Calculated properties

formula & system & functional & remark & adsorption energy ΔE_ads (exothermic negative) [eV] \\
\hline
N2H4 adsorbed on Ru(10-15) precovered with 1.2 dmpd per nm² & 1.69 nm² cell, dmpd: 2,4-dimethylpentadienyl & rev-vdW-DF2 & this method missed its lab check on clean surfaces & -1.65 \\